formula & space group & theory & G-modulus [GPa] & Young's modulus [GPa] & Poisson coefficient & theoretical density [g/cm3] & bulk modulus under hydrostatic loading [GPa] & universal anisotropic index \\
\hline
Sr6Co5O15 & C2 & r2SCAN+U & 59.6 & 152 & 0.28 & 5.39 & 112 & 0.49 \\
Ta₂HfN & #129 & DFT-r2SCAN & 82.3 & 220 & 0.34 & 15.2 & 224 & 0.46 \\
Pt₃IrY₂Ge₄ & #115 & DFT-r2SCAN & 48.6 & 132 & 0.36 & 11.4 & 156 & 0.50 \\
Li₂U₃O₁₅P₂ & #141 & DFT-r2SCAN & 25.0 & 67.5 & 0.35 & 5.31 & 71.5 & 5.3 \\